[DFT (r2SCAN)] CuInTiS3 in P21/m: energy offset between the first and second valence bands = 0.09 eV
[DFT (r2SCAN)] K2PdO3 in P6_3/mcm: energy offset between the first and second valence bands = 0.00 eV
[r2SCAN+rVV10] HfP2Se6 in Fdd2: energy offset between the first and second valence bands = 0.10 eV
[DFT (r2SCAN)] Na2Ba2UO2S4 in P-1: energy offset between the first and second valence bands = 0.05 eV
[DFT (r2SCAN)] BaSr(SeO3)2 in R-3: energy offset between the first and second valence bands = 0.61 eV
[DFT (r2SCAN)] Ba2TaN3 in Cmcm: energy offset between the first and second valence bands = 0.00 eV
[r2SCAN+rVV10] C28H46Li2N4 in P-1: energy offset between the first and second valence bands = 2.69 eV
[DFT (r2SCAN)] MgBeSi2As4 in I-4: energy offset between the first and second valence bands = 0.00 eV